[r2SCAN+rVV10] La3NiAu3 (01-12) surface [R-3, no. 148], treated as non-magnetic: surface energy = 1.0 J m⁻²
[r2SCAN meta-GGA] Zr3AuS (011) surface [Cmcm, no. 63]: surface energy = 1.6 J m⁻²
[r2SCAN meta-GGA] HfBe2 (0001) surface [P6/mmm, no. 191]: surface energy = 2.5 J m⁻²
[r2SCAN meta-GGA] Bi3O5 (111) surface [C2/m, no. 12] (remark: perhaps lowered by a distortion): surface energy = 0.4 J m⁻²
[r2SCAN meta-GGA] Co19Si8B4 [C2], (010) surface: surface energy = 2.5 J m⁻²
[r2SCAN meta-GGA] SrAu2Al2 (001) surface [P4/nmm, no. 129]: surface energy = 1.0 J m⁻²
[r2SCAN+rVV10] BiScSe2 (01-15) surface [R-3m, no. 166] (remark: perhaps lowered by a distortion): surface energy = 0.4 J m⁻²
[r2SCAN+rVV10] InSn2S4 (110) surface [Cmmm, no. 65]: surface energy = 0.2 J m⁻²
[r2SCAN meta-GGA] Sc2AsSe [Imma], (101) surface: surface energy = 0.6 J m⁻²
[r2SCAN meta-GGA] SrZnSb2 (410) surface [Pnma, no. 62]: surface energy = 0.4 J m⁻²
[r2SCAN meta-GGA] Cu2CdSnTe2Se2 [Fmm2], (012) surface: surface energy = 0.4 J m⁻²
[r2SCAN meta-GGA] Cu2ZnSiTe2S2 (110) surface [C2, no. 5]: surface energy = 0.3 J m⁻²
[r2SCAN+rVV10] orthorhombic zinc monoarsenide (100) surface: surface energy = 0.7 J m⁻²
[r2SCAN meta-GGA] BiIn2O5 [C2/c], (110) surface: surface energy = 0.7 J m⁻²
[r2SCAN meta-GGA] Nb5GaSb2 (211) surface [I4/mcm, no. 140]: surface energy = 1.8 J m⁻²
[r2SCAN meta-GGA] Dy2AlGe [Amm2], (001) surface: surface energy = 1.0 J m⁻²
[r2SCAN+rVV10] ordered AgGaTe1.5S0.5 (101) surface [C2, no. 5]: surface energy = 0.4 J m⁻²
[r2SCAN+U] Sr2FeAl3O8 (110) surface [P21, no. 4]: surface energy = 1.4 J m⁻²
[r2SCAN meta-GGA] alpha-cobalt metal (10-10) surface [P63/mmc, no. 194]: surface energy = 2.4 J m⁻² [experiment: Co (β (HCP), P63/mmc): mean surface energy 2.1 J/m²]
[r2SCAN meta-GGA] Ga4GeS4 (111) surface [Pa-3, no. 205]: surface energy = 0.6 J m⁻²
[r2SCAN meta-GGA] Nb4Ru [C2/m], (510) surface: surface energy = 2.5 J m⁻²
[r2SCAN meta-GGA] Nb4NiGe (310) surface [I422, no. 97], treated as non-magnetic: surface energy = 2.6 J m⁻²
[r2SCAN+rVV10] Ca3PbSe4 (210) surface [Pm-3m, no. 221]: surface energy = 0.7 J m⁻²
[r2SCAN meta-GGA] Th5Rh2 (100) surface [C2/c, no. 15]: surface energy = 1.3 J m⁻²